DFT results

1. Ir1 Nb1 S4 [Pmn21, No. 31]: r2SCAN+rVV10 ΔE_f -0.91 eV/atom
2. Se1 Te2 Zn3 [Cc, No. 9], point defect Se_Zn, site 4a at 0.03 0.42 0.02: r2SCAN+rVV10 with HSE06 band edges (remark: further charges may be stable) no. of unpaired e⁻ (charge +2) 0.00, no. of unpaired e⁻ (charge +1) 1, no. of unpaired e⁻ (charge 0) 0.00, no. of unpaired e⁻ (charge -2) 0.00
3. wurtzite AlN, Sc_Al–Sc_Al complex: HSE (remark: shallow levels aren't counted) most positive stable charge state 0 e, lowest stable net charge -1 e
4. N2 Sr2 Zn1 [I4/mmm, No. 139], point defect C_N: r2SCAN with HSE06 band edges (remark: further charges may be stable) photoluminescence linewidth at 300 K for recombination of a valence-band hole with the defect in charge state -1 0.37 eV
5. Ag1 Ca1 O2 [Cmme, No. 67], (010) slab, terminated by AgO over CaO: r²SCAN WF 5.64 eV
6. langasite-type La3Ga5SnO14, point defect Si_Ga, site 2d at 1/3 2/3 0.47, in the growth that favours it most: r2SCAN with HSE06 band edges (remark: By its imaginary polar vibration the perfect crystal would distort at 0 K, and these numbers are for the undistorted form) energy of defect formation with the Fermi level at the gap centre -1.00 eV
7. Au1 Cu1 Ga2 O4 [P-6m2, No. 187], (10-12) slab, terminated by half a plane of O over AuO, from the bulk band edges: HSE ionization potential (IP) 6.22 eV
8. I5 Rb3 Tl2 [C2/m, No. 12], point defect Tl_i: r2SCAN+rVV10 with HSE06 band edges ZPL position for hole capture by a center of charge 0 2.52 eV, relaxation energy E_rel (hole capture, initial charge 0) 0.89 eV, luminescence band maximum for radiative capture of a hole by the defect with charge 0 1.64 eV, photoluminescence linewidth at 300 K for recombination of a valence-band hole with the defect in charge state 0 0.50 eV
9. TlH2PO4 [P21/c], (10-2) surface, ending in half a plane of Tl2H over O, from the bulk band edges: r²SCAN electron affinity (EA) 1.45 eV
10. Pb2HgCrO6 [P-1], (001) surface, ending in O over PbO, from the bulk band edges: r2SCAN+rVV10 electron affinity (EA) 4.59 eV
11. Al1 Ca3 Na3 P4 [P63mc, No. 186], (21-30) slab, terminated by Na (out of NaCa) over Ca, Na (out of NaAlP), P, P, Ca, Na, P, AlP (out of NaAlP), Ca (out of NaCa) and NaCa, from the bulk band edges: HSE electron affinity (EA) 0.92 eV
12. Ag1 As2 Ga3 Se2 [P-4m2, No. 115], point defect Si_Ga, site 1d at 0 0 0.5: HSE trap level E_t − E_v (+1/0) 0.94 eV, trap depth E_c − E_t (+1/0) 0.00 eV
13. ordered ferroelectric HfZrO4, interstitial silver diffusion, q = +1: RPA+ on r2SCAN's orbitals (remark: this method missed its lab check) migration energy E_m parallel to [1 0 0] 1.27 eV
14. C11b FeAl2, (110) slab, terminated by FeAl2 over FeAl2: r²SCAN scalar surface stress ½ Tr f (positive if tensile) 1.4 N/m
15. As1 P3 Sn2 Zn2 [C2, No. 5], point defect V_Zn: DD-RSH-CAM trap level E_t − E_v (+2/+1) 0.50 eV, trap depth E_c − E_t (+2/+1) 0.96 eV
16. Li3SbO4 [P2/c], interstitial O, in the growth that favours it most: r2SCAN with HSE06 band edges (remark: further charges may be stable) energy of defect formation with the Fermi level at the gap centre 3.29 eV